Computed values

crystal	functional	remark	result
CpH adsorbed on Ir(211)	detailed balance with unit sticking on r2SCAN+rVV10//rev-vdW-DF2	the same calculation in rev-vdW-DF2 missed its lab check on binding energies	log10 of the desorption rate constant in s⁻¹ (200 °C) -21.0; log10 of the desorption rate constant in s⁻¹ (300 °C) -14.2; log10 of the desorption rate constant in s⁻¹ (400 °C) -9.4
CH3C(O)NC* dissociation into CH3CO* and CN* on Ru(0001)	rev-vdW-DF2	this method missed its lab check	activation barrier from the adsorbed reactant 0.93 eV